First-principles data

Task: estimate the PET-MAD, harmonic, on a structure that the potential relaxed and DFT didn't result for BaCrHfO6 in P-1.
Answer: wavenumber of the lowest-lying q = 0 optical phonon computed with an ML potential (negative for an unstable mode) 17 cm⁻¹, maximum phonon frequency at Γ from a machine-learned interatomic potential (no NAC) 963 cm⁻¹, minimum phonon frequency over cell-doubling q-points with a machine-learned interatomic potential (negative values denote imaginary frequencies) 8 cm⁻¹, largest imaginary phonon frequency from a machine-learning potential (given as negative, 0 if none) 0 cm⁻¹, highest phonon wavenumber calculated with a machine-learning force field 980 cm⁻¹ and average phonon frequency from a machine-learning interatomic potential 364 cm⁻¹

Q: What does PET-MAD, harmonic, on a structure that the potential relaxed and DFT didn't give for Au2RuSe3 in Pm?
A: The wavenumber of the lowest-lying q = 0 optical phonon computed with an ML potential (negative for an unstable mode) is -12 cm⁻¹, the maximum phonon frequency at Γ from a machine-learned interatomic potential (no NAC) is 279 cm⁻¹, the minimum phonon frequency over cell-doubling q-points with a machine-learned interatomic potential (negative values denote imaginary frequencies) is -21 cm⁻¹, the largest imaginary phonon frequency from a machine-learning potential (given as negative, 0 if none) is -21 cm⁻¹ and the highest phonon wavenumber calculated with a machine-learning force field is 279 cm⁻¹.

Q: What does a learned potential, harmonic, on a structure that the potential relaxed and DFT didn't give for WNiCu2 in P-3?
A: The wavenumber of the lowest-lying q = 0 optical phonon computed with an ML potential (negative for an unstable mode) is 12 cm⁻¹, the maximum phonon frequency at Γ from a machine-learned interatomic potential (no NAC) is 337 cm⁻¹, the minimum phonon frequency over cell-doubling q-points with a machine-learned interatomic potential (negative values denote imaginary frequencies) is 5 cm⁻¹, the largest imaginary phonon frequency from a machine-learning potential (given as negative, 0 if none) is 0 cm⁻¹, the highest phonon wavenumber calculated with a machine-learning force field is 337 cm⁻¹ and the average phonon frequency from a machine-learning interatomic potential is 174 cm⁻¹.

Q: What does PET-MAD, harmonic, on a structure that the potential relaxed and DFT didn't give for Sr2SbF in P4/nmm?
A: The wavenumber of the lowest-lying q = 0 optical phonon computed with an ML potential (negative for an unstable mode) is 53 cm⁻¹, the maximum phonon frequency at Γ from a machine-learned interatomic potential (no NAC) is 304 cm⁻¹, the minimum phonon frequency over cell-doubling q-points with a machine-learned interatomic potential (negative values denote imaginary frequencies) is 26 cm⁻¹, the largest imaginary phonon frequency from a machine-learning potential (given as negative, 0 if none) is 0 cm⁻¹, the highest phonon wavenumber calculated with a machine-learning force field is 346 cm⁻¹ and the average phonon frequency from a machine-learning interatomic potential is 137 cm⁻¹.

Task: estimate the PET-OMat, harmonic, on a structure that the potential relaxed and DFT didn't result for AuCrCuO5 in Cmme.
Answer: wavenumber of the lowest-lying q = 0 optical phonon computed with an ML potential (negative for an unstable mode) 69 cm⁻¹, maximum phonon frequency at Γ from a machine-learned interatomic potential (no NAC) 936 cm⁻¹, minimum phonon frequency over cell-doubling q-points with a machine-learned interatomic potential (negative values denote imaginary frequencies) 23 cm⁻¹, largest imaginary phonon frequency from a machine-learning potential (given as negative, 0 if none) 0 cm⁻¹, highest phonon wavenumber calculated with a machine-learning force field 950 cm⁻¹ and average phonon frequency from a machine-learning interatomic potential 362 cm⁻¹

Q: What does PET-OMat, harmonic, on a structure that the potential relaxed and DFT didn't give for O5Rh2Zn in Pmn2_1?
A: The wavenumber of the lowest-lying q = 0 optical phonon computed with an ML potential (negative for an unstable mode) is 16 cm⁻¹, the maximum phonon frequency at Γ from a machine-learned interatomic potential (no NAC) is 708 cm⁻¹, the minimum phonon frequency over cell-doubling q-points with a machine-learned interatomic potential (negative values denote imaginary frequencies) is 6 cm⁻¹, the largest imaginary phonon frequency from a machine-learning potential (given as negative, 0 if none) is 0 cm⁻¹, the highest phonon wavenumber calculated with a machine-learning force field is 708 cm⁻¹ and the average phonon frequency from a machine-learning interatomic potential is 377 cm⁻¹.

Task: estimate the PET-OMat, harmonic, on a structure that the potential relaxed and DFT didn't result for Mg2Ti3 in C2/m.
Answer: wavenumber of the lowest-lying q = 0 optical phonon computed with an ML potential (negative for an unstable mode) 13 cm⁻¹, maximum phonon frequency at Γ from a machine-learned interatomic potential (no NAC) 301 cm⁻¹, minimum phonon frequency over cell-doubling q-points with a machine-learned interatomic potential (negative values denote imaginary frequencies) 4 cm⁻¹, largest imaginary phonon frequency from a machine-learning potential (given as negative, 0 if none) 0 cm⁻¹, highest phonon wavenumber calculated with a machine-learning force field 306 cm⁻¹ and average phonon frequency from a machine-learning interatomic potential 174 cm⁻¹

Task: estimate the PET-OMat, harmonic, on a structure that the potential relaxed and DFT didn't result for Bi2NiSe5Sr in P2_1/m.
Answer: wavenumber of the lowest-lying q = 0 optical phonon computed with an ML potential (negative for an unstable mode) 3 cm⁻¹, maximum phonon frequency at Γ from a machine-learned interatomic potential (no NAC) 243 cm⁻¹, minimum phonon frequency over cell-doubling q-points with a machine-learned interatomic potential (negative values denote imaginary frequencies) 2 cm⁻¹, largest imaginary phonon frequency from a machine-learning potential (given as negative, 0 if none) 0 cm⁻¹, highest phonon wavenumber calculated with a machine-learning force field 243 cm⁻¹ and average phonon frequency from a machine-learning interatomic potential 111 cm⁻¹